First-principles data

Formula & System & Theory & Remark & Initial-state O 1s binding-energy shift (relative to its element's mean in the defect-free film) [eV] & Initial-state O 1s binding-energy shift (relative to the same atom without the defect) [eV] \\
\hline
amorphous InGaZnO4 (a-InGaZnO4) & O atom (neighbours In at 2.16 Å (which has 6 O), In at 2.19 Å (6 O), In at 2.20 Å (4 O), In at 2.24 Å (6 O); 3.47 Å from the defect) at interstitial H (charge -1; as H on metal; nearest metals Zn at 1.8 Å, In at 1.8 Å, In at 2.6 Å, In at 3.2 Å and Ga at 3.3 Å) & r²SCAN & not checked against measurements; a learned potential made the glass; usually not the lowest form at this charge; includes a lasting rearrangement of the glass; without the cell's charged background, about 0.2 eV higher per unit of positive charge; with the core hole its sign may differ & -0.24 & -0.53 \\